Computed values

## BaSrHfZrO₆ [P4₂/mmc]
LDA results
remark: doubtful: it includes the strain energy of another functional's geometry
formation energy: -3.83 eV per atom

## InAsO₄ (indium arsenate) [Cmmm]
PBEsol results
formation energy: -1.37 eV per atom
experimental value: InAsO4 (phase not stated): formation enthalpy -233.8 kcal/mol (298 K)

## Ge₅As₃ [P4/mmm], ordered P4/mmm structure with 58% unlike-atom pairs
r2SCAN results
remark: doubtful: it includes the strain energy of another functional's geometry
formation energy: 0.23 eV per atom

## K2TaNbO6 [Fm-3m]
r2SCAN results
formation energy: -2.89 eV per atom

## Al₂BP₃ [C222₁], chemically ordered, C2221
PET-OMAD-S (machine-learned potential) results
formation energy: -0.39 eV per atom

## YSc₄GaN₆ [Cm]
PET-OMat-S (machine-learned potential) results
formation energy: -1.54 eV per atom

## TaRuIrCo [Pmmm]
LDA results
remark: doubtful: it includes the strain energy of another functional's geometry
formation energy: -0.38 eV per atom

## Sn₃S₂Se [P3̄m1]
PBEsol results
formation energy: -0.45 eV per atom

## VSeS [P-6m2]
optB86b-vdW results
remark: doubtful: it includes the strain energy of another functional's geometry
formation energy: -0.88 eV per atom

## Cu₂Ta₂P₃Cl₃ [Amm2]
WC results
formation energy: -0.52 eV per atom

## B₅NP₂As₂ [R3m]
PBE results
formation energy: -0.06 eV per atom

## W₄GaTe₈ [F4̄3m]
PBE results
formation energy: -0.05 eV per atom

## AuAg₁₂In₃ [Pmmm]
PBEsol results
formation energy: -0.06 eV per atom

## Sr₂ZrTiO₆ [Fm3̄m]
LDA results
formation energy: -3.63 eV per atom

## NbVO₅ [Pnma]
PBE+U results
formation energy: -2.72 eV per atom

## TaWO₄ [Cmmm]
r2SCAN results
remark: doubtful: it includes the strain energy of another functional's geometry
formation energy: -2.39 eV per atom

## In₂AlP₂As [P3m1]
r2SCAN results
formation energy: -0.45 eV per atom

## AsScSe2Te [R3m]
MACE-MPA-0 (machine-learned potential) results
remark: doubtful: it includes the strain energy of another functional's geometry
formation energy: -0.70 eV per atom

## W₄S₅Se₃ [Cm], ordered Cm structure with 25% unlike-atom pairs
PET-MAD-S 1.6+D3(BJ) (machine-learned potential) results
formation energy: -0.86 eV per atom

## LiPbSi [P6₃/mmc]
LDA results
formation energy: 0.06 eV per atom

## PdNiGaAl [P4mm]
SevenNet-l3i5 (machine-learned potential) results
remark: doubtful: it relaxed to a cell whose proportions differ from the given one's by over 8%
formation energy: -0.62 eV per atom

## Ge₂As₂O₅ [P3̄m1]
rev-vdW-DF2 results
formation energy: -0.82 eV per atom

## MgCuO₂ [P4mm]
LDA results
remark: doubtful: it relaxed to a cell whose proportions differ from the given one's by over 8%
formation energy: -1.64 eV per atom

## LaNbSe₆, sheet
MACE-MPA-0 (machine-learned potential) results
remark: doubtful
formation energy: -0.88 eV per atom